According to PBEsol+DMFT, the (100) surface of RhCo2 in P4/nmm (5.2 Å film) has a max. long-lived d moment (PM state) of 1.456 μ_B, a largest unscreened (instantaneous) d-shell local moment of 1.833 μ_B and an effective mass enhancement of 3.129.
According to rev-vdW-DF2, a neutral H interstitial (H_i) in GeSb2S4 in R3m, no. 160 (28-atom cell, from the pure elements) has a formation enthalpy of 0.54 eV.
At the GGA-PBEsol level, Hf3TiNb2CoSb2 in Amm2, no. 38 shows a density of states N(E) averaged over approximately EF ± 0.4 eV of 0.682 states/eV per atom, a Hill shear modulus of 73.34 GPa, a VRH-averaged elastic modulus E of 189.2 GPa, a maximum zone-centre phonon frequency ω_max of the modelled cell of 237.4 cm-1, an excess enthalpy over a mechanical mixture of P-62m Hf3Ti3CoSb2 and P-62m Hf3Nb3CoSb2 of -4.700 meV atom⁻¹ and a Poisson's ratio (Voigt–Reuss–Hill average) of 0.290.
According to HSE, CaGeSeO6(11-20) surface in P312, no. 149 (7.3 Å film) has a computed minimum direct band gap of 4.096 eV.
At the r²SCAN level, CoNi5Cu4 in P4/mmm, no. 123 shows a density of states N(E) averaged over approximately EF ± 0.4 eV of 1.031 states/eV per atom, a spin polarisation near the Fermi level of -51.15 % and a max. atomic spin moment ms of 2.026 μ_B.
At the GGA-PBEsol level, Pt3Cu in R-3m, no. 166 shows a density of states N(E) averaged over approximately EF ± 0.2 eV of 1.218 states/eV per atom and a mean Fermi speed of 4.013 10⁵ m/s.
According to r2SCAN+D3(BJ)-ATM, a Si atom occupying a Sb lattice site (Si_Sb) in ZrPd2Sb in P6_3/mmc, no. 194 (1 in 8) has a density of states N(E) averaged over approximately EF ± 0.4 eV of 0.495 states/eV per atom.
At the r2SCAN+rVV10 level, BaMnO3 in R3m, no. 160 shows a max. atomic spin moment ms of 2.548 μ_B. Experimentally, BaMnO3 (hexagonal, P63/mmc) has an ordered moment of 3 μB (for Mn, 1.8 K).
According to r²SCAN, the neutral Zn vacancy (V_Zn) (site 6 of 7) in ordered Cd0.125Zn0.875O in P3m1, no. 156 (64-atom cell) has an avg. 1NN radial relaxation around the defect (+ outward, − inward) of 0.176 Å and a largest atomic shift in the host crystal of 0.237 Å.
According to r2SCAN+D3(BJ), the (110) surface of TiNbPdZn in P4mm (4.0 Å film) has an electron work function of 4.03 eV.
At the r²SCAN level, CoIn5 in I4/mcm, no. 140 shows a density of states N(E) averaged over approximately EF ± 0.4 eV of 0.476 states/eV per atom.
At the GGA-PBEsol level, an Ag atom occupying a Ni lattice site (Ag_Ni) in TaNi in P6_3/mmc, no. 194 (1 in 18) shows a density of states N(E) averaged over approximately EF ± 0.4 eV of 1.067 states/eV per atom.
According to HSE06+D3, a freestanding sheet of VPO5 in P4/nmm, no. 129 (2 layers) has a computed band gap of 3.17 eV.
According to GGA-PBEsol, a neutral Ti-on-Sc antisite (Ti_Sc) in ScTi2Ir9 in P4/mmm, no. 123 (48-atom cell) has a density of states N(E) averaged over approximately EF ± 0.4 eV of 0.813 states/eV per atom.
At the r²SCAN level, RuCo2GeSi2 in P4mm, no. 99 (remark: doubtful) shows a volume per atom of 11.7 Å³/atom.
At the LDA level, Ge substituting for Al (site 2 of 3) in MoAl5 in P6322 (1 in 30) shows a density of states N(E) averaged over approximately EF ± 0.4 eV of 0.207 states/eV per atom.
At the GGA-PBEsol level, the neutral La vacancy (V_La) (next to 10 Ge, 4 Pd and 1 Rh) in La2RhPdGe4 in Pm, no. 6 (32-atom cell) shows a density of states N(E) averaged over approximately EF ± 0.4 eV of 0.514 states/eV per atom.
According to rev-vdW-DF2, Ta2Mo2S3Se5 in Cm, no. 8 has a computed band gap of 0.00 eV.
According to GGA-PBEsol, Nb3C in Pmmn has a volume per atom of 14.9 Å³/atom.
According to PET-MAD-S 1.6 (machine-learned potential), the neutral Al vacancy (V_Al) (next to 8 Al and 2 Fe) in LaFeAl11 in P-1, no. 2 (26-atom cell, from the pure elements) has a formation enthalpy of 0.73 eV.
At the r²SCAN level, a Bi atom occupying a Sn lattice site (Bi_Sn) in Pt9ZnSn2 in P4/mmm, no. 123 (1 in 8) shows a length of lattice vector a of 3.990 Å, a c of 11.97 Å, a doped-site bond distance d_avg, averaged over the 12 nearest neighbours of 2.896 Å and a ΔV_atom/V_atom of 0.673 %.
According to vdW-DF-cx, PtPd5GeSi2 in Amm2, no. 38 has a density of states N(E) averaged over approximately EF ± 0.2 eV of 0.209 states/eV per atom.
According to r²SCAN, InGa2As2Sb in Imm2, no. 44 has a volume per atom of 26.5 Å³/atom.
At the r²SCAN level, ordered GaP0.5Sb0.5(110) surface in I-42d, no. 122 (12.3 Å film) shows a surface energy σ of 0.70 J m⁻².
According to GGA-PBEsol, Ba4InO(001) surface in I4_1/a, no. 88 (13.5 Å film) has a surface energy σ of 0.37 J m⁻².
According to GGA-PBEsol, Co2Pt6Cu5Ni3 in C2, no. 5 (remark: doubtful: it relaxed to a cell whose proportions differ from the given one's by over 8%) has a density of states N(E) averaged over approximately EF ± 0.4 eV of 1.111 states/eV per atom, a spin polarisation near the Fermi level of -41.75 %, a max. atomic spin moment ms of 1.840 μ_B and an excess enthalpy over a mechanical mixture of Imm2 CoPt3Ni4 and Imm2 CoPt3Cu4 of 6.609 meV atom⁻¹.
According to r2SCAN+SOC, Ta8Sn(100) surface in I4/mmm, no. 139 (14.7 Å film) has a density of states N(E) averaged over approximately EF ± 0.2 eV of 1.017 states/eV per atom.
According to PBEsol+SOC, the (100) surface of Co2WSi2 in I4/mmm (3.5 Å film) (remark: doubtful) has an electron work function of 4.77 eV.
At the GGA-PBEsol level, cubic AgTaO3 shows a computed band gap of 1.62 eV.
According to HSE, the (100) surface of AuSb in Pnma (12.3 Å film) has a density of states N(E) averaged over approximately EF ± 0.4 eV of 0.377 states/eV per atom.
At the LDA level, CrAsTe in Pca2_1, no. 29 shows a net spin moment of 1.00 μ_B/atom.
At the WC level, Ta6RhNi in Pm-3, no. 200 shows a density of states N(E) averaged over approximately EF ± 0.4 eV of 0.774 states/eV per atom.